DFT results

According to ωB97X-D3(BJ), gaseous SbCl2(SH)⁺ (doublet, cation of: dichloro(sulfanyl)antimony) has a smallest antimony–chlorine internuclear separation (central atom to ligand) of 2.274 Å, a largest Sb–Cl separation between centre and ligand of 2.341 Å, a distance between the antimony and sulfur atoms of 2.522 Å, a Cl–Sb–Cl angle of 98 degrees, a smallest Cl–Sb–S bond angle of 71 degrees and a ∠(Cl–Sb–S)_max of 95 degrees. According to ωB97X-D3(BJ), gaseous SbCl3(PH3)⁻ (doublet, in loosely held pieces, anion of: trichloro(phosphine)antimony) has a distance between the closest pair of antimony and chlorine atoms of 2.371 Å and a distance between the antimony and phosphorus atoms of 4.149 Å. At the PBE0-D3(BJ) level, gaseous SbCl3(NH2Me) shows a shortest Sb–Cl bond distance between the central atom and a ligand of 2.361 Å, an upper end of the range of central Sb to ligand Cl distances of 2.392 Å, a R(Sb-N), central atom-ligand of 2.594 Å, an IAO charge on the central Sb of 1.07 e and an atoms-in-molecules (AIM) charge of the central Sb atom of 1.63 e. At the ωB97X-D3(BJ) level, gaseous SbCl2(SH)⁻ (doublet, anion of: dichloro(sulfanyl)antimony) shows a smallest antimony–chlorine internuclear separation (central atom to ligand) of 2.567 Å, a largest Sb–Cl separation between centre and ligand of 2.623 Å, a distance between the antimony and sulfur atoms of 2.410 Å, a Cl–Sb–Cl angle of 172 degrees, a smallest Cl–Sb–S bond angle of 85 degrees and a ∠(Cl–Sb–S)_max of 88 degrees. According to ωB97X-D3(BJ), gaseous SbCl3(PH3) (name: trichloro(phosphine)antimony) has a smallest antimony–chlorine internuclear separation (central atom to ligand) of 2.332 Å, a largest Sb–Cl separation between centre and ligand of 2.344 Å, a distance between the antimony and phosphorus atoms of 3.208 Å, a smallest Cl–Sb–Cl bond angle of 95 degrees, a θ_max(Cl–Sb–Cl) of 97 degrees and a smallest Cl–Sb–P bond angle of 75 degrees. At the ωB97X-D3(BJ) level, gaseous SbCl3(OH2)⁻ (doublet, in loosely held pieces, anion of: aquatrichloroantimony) shows a distance between the closest pair of antimony and chlorine atoms of 2.376 Å and a distance between the antimony and oxygen atoms of 4.655 Å. At the PBE0-D3(BJ) level, gaseous SbCl2(NEtMe) shows a shortest Sb–Cl bond distance between the central atom and a ligand of 2.350 Å, an upper end of the range of central Sb to ligand Cl distances of 2.376 Å, a R(Sb-N), central atom-ligand of 1.985 Å, an IAO charge on the central Sb of 1.08 e and an atoms-in-molecules (AIM) charge of the central Sb atom of 1.60 e. According to ωB97X-D3(BJ), gaseous SbCl3(NH3) (name: amminetrichloroantimony) has a smallest antimony–chlorine internuclear separation (central atom to ligand) of 2.339 Å, a largest Sb–Cl separation between centre and ligand of 2.365 Å, a distance between the antimony and nitrogen atoms of 2.667 Å, a smallest Cl–Sb–Cl bond angle of 93 degrees, a θ_max(Cl–Sb–Cl) of 98 degrees and a smallest Cl–Sb–N bond angle of 77 degrees. At the PBE0-D3(BJ) level, gaseous SbCl3(NMe3) shows a shortest Sb–Cl bond distance between the central atom and a ligand of 2.355 Å, an upper end of the range of central Sb to ligand Cl distances of 2.392 Å, a R(Sb-N), central atom-ligand of 2.649 Å, an IAO charge on the central Sb of 1.06 e and an atoms-in-molecules (AIM) charge of the central Sb atom of 1.62 e.